When monoclinic ordered GaSe$_{0.75}$S$_{0.25}$ in No. 8 is calculated with HSE06+D3(BJ), the volume is 23 Å³ per atom.

When cubic Ag$_3$AuIn$_4$Sn$_4$ in No. 215 is calculated with DFT (r2SCAN), the volume is 25 Å³ per atom.

When tetragonal BaCa$_2$PSb in No. 99 is calculated with SCAN+rVV10, the volume is 38 Å³ per atom.

We ran DFT (LDA) on tetragonal U$_2$RuC$_2$ in No. 139 and found that its volume is 14 Å³ per atom.

When monoclinic ordered Zr$_{0.5}$Ti$_{0.5}$Ag$_4$ in No. 12 is calculated with vdW-DF3-opt2, the volume is 17 Å³ per atom.

When monoclinic BaCuBSe$_3$ in No. 12 is calculated with PET-OMat-S (machine-learned potential), the volume is 26 Å³ per atom.

We ran r²SCAN+SOC on tetragonal Rh$_2$Pd in No. 139 and found that its volume is 14 Å³ per atom.

We ran PET-OMAD-S (machine-learned potential) on rhombohedral ordered Sr$_{0.5}$Ca$_{1.5}$IrRh$_3$ in No. 160 and found that its volume is 18 Å³ per atom.